Calculated properties

LAK on r2SCAN geometries run on In-Ga-Zn oxide (amorphous, 4:1:1 metal atomic ratio), Ga atom (bonded to 4 O; to 5 O without the defect; 3.68 Å from the defect) at an O vacancy holding one H (charge -1; as H on metal; the missing O was bonded to 3 In and 1 Ga; nearest metals In at 2.2 Å, In at 2.2 Å, Ga at 2.6 Å, In at 2.9 Å and In at 3.0 Å) (remark: such values missed their lab check; a learned potential made the glass; metals trap two of the electrons, and in HSE06 such forms are almost never as stable as charge +1; includes a lasting rearrangement of the glass) finished: ⁷¹Ga C_Q = -14.5 MHz
r2SCAN+rVV10 run on bare TiN(100), (1-ethyl-1,4-cyclohexadiene)(ethylbenzene)ruthenium adsorbed on a full inhibitor layer of aniline (bound by aniline → C6H6N* + ½ H2; 4.5 per nm²), 1.78 nm² cell (remark: not checked against measurements; its electronic state is in doubt) finished: molecular adsorption energy, E(surface + molecule) − E(surface) − E(molecule) = -0.60 eV